DFT results

C13H18N4O2S (P-1, triclinic) by r2SCAN+rVV10 -> n-type DOS effective mass 9.4 m0, conduction-band effective DOS at 300 K 7.2e+20 cm^-3, energy separation to the next conduction band 0.01 eV, effective mass of a hole (m*h) 25 m0, m*_DOS,h 9.1 m0, effective density of states for holes at T = 300 K 6.9e+20 cm^-3
BiTeSe (C2/m, monoclinic) by r2SCAN + SOC -> r2SCAN Eg w/ SOC 0.24 eV
AlIr6Sc5 (Immm, orthorhombic) by r2SCAN -> bulk modulus K 190 GPa
PuLiFr2Br6 (Fm-3m, cubic) by r2SCAN+rVV10 -> net magnetic moment μ 0.50 μB per atom
CuNb (Cmcm, orthorhombic) by r2SCAN -> 4d-projected electron count per Nb site in the occupied bands 4.4, occupied Nb 4d band center relative to the Fermi level -2.05 eV, 3d-projected electron count per Cu site in the occupied bands 9.7, occupied Cu 3d band center relative to the Fermi level -3.34 eV
NbSnF6 (C2/m, monoclinic) by HSE06 -> calculated Eg 2.06 eV
Rb2GeSi3O9 (P6_3/m, hexagonal) by r2SCAN + SOC -> valence-band spin splitting 0.00 meV, valence-band linear Rashba/Dresselhaus spin-splitting coefficient 0.00 eV Å, conduction-band spin splitting 0.00 meV, spin-splitting parameter α of the conduction band 0.00 eV Å
Ga3RhScY2Ge2 (Amm2, orthorhombic) by r2SCAN -> free-carrier plasma energy without interband screening 2.82 eV, lowest principal unscreened plasma frequency 2.64 eV, energy of the lowest-lying plasmon 15.28 eV, fraction of incident sunlight absorbed by an opaque specimen 49 %, luminous transmittance T_lum for a 10 nm thin film 20 %, width of the hyperbolic region 0.00 eV